Compound  Space group  System  Method  Remark  Result
AgSr2B2S6  #12  -  WC  -  near-Fermi-level density of states (DOS, window half-width ≈ 0.4 eV) 0.137 states/eV per atom
ZrSc3O6  #11  -  DFT-r2SCAN  -  near-Fermi-level density of states (DOS, window half-width ≈ 0.4 eV) 0.094 states/eV per atom
MnMo4B2Si  #69  neutral manganese monovacancy (V_{Mn}), 32-atom simulation cell  DFT-HSE06  not the ground state  near-Fermi-level density of states (DOS, window half-width ≈ 0.4 eV) 0.390 states/eV per atom; electron spin polarization in an energy window around EF 17.96 %; total spin moment ms of the cell 8.427 μ_B; largest local spin magnetic moment μ_spin 3.296 μ_B
Pt2TiSe3Te3  #156  bismuth dopant on a tellurium site (Bi_{Te}) (site 3 of 3), substitution level 1/12  DFT (LDA)  -  near-Fermi-level density of states (DOS, window half-width ≈ 0.4 eV) 0.549 states/eV per atom; electron spin polarization in an energy window around EF 12.20 %; total spin moment ms of the cell 1.002 μ_B; largest local spin magnetic moment μ_spin 0.209 μ_B
CuBaO2  #123  -  WC  -  near-Fermi-level density of states (DOS, window half-width ≈ 0.4 eV) 0.298 states/eV per atom
YPt4GaAl2  R-3m  -  DFT-HSE06  -  near-Fermi-level density of states (DOS, window half-width ≈ 0.4 eV) 0.204 states/eV per atom
Zr5TiN6  C2/m  Hf substituting for Zr (site 1 of 3), 1 in 15  DFT-r2SCAN  -  near-Fermi-level density of states (DOS, window half-width ≈ 0.4 eV) 0.372 states/eV per atom
D019 Ir3W  -  -  r²SCAN+rVV10  -  near-Fermi-level density of states (DOS, window half-width ≈ 0.4 eV) 0.528 states/eV per atom
Co4LaB4  #86  strontium dopant on a lanthanum site (Sr_{La}), substitution level 1/4  DFT-HSE06  -  near-Fermi-level density of states (DOS, window half-width ≈ 0.4 eV) 0.276 states/eV per atom
Al2CrTa3C2  #156  neutral tantalum monovacancy (V_{Ta}) (site 2 of 3), 32-atom simulation cell  DFT-r2SCAN  -  near-Fermi-level density of states (DOS, window half-width ≈ 0.4 eV) 0.423 states/eV per atom
ordered Sc3.5Ga1.5N  #65  neutral scandium monovacancy (V_{Sc}) (site 1 of 4), 24-atom simulation cell  r²SCAN+SOC  -  near-Fermi-level density of states (DOS, window half-width ≈ 0.4 eV) 0.489 states/eV per atom
Nb3AsSe3  #176  tin dopant on an arsenic site (Sn_{As}), substitution level 1/4  DFT-r2SCAN  -  near-Fermi-level density of states (DOS, window half-width ≈ 0.4 eV) 0.439 states/eV per atom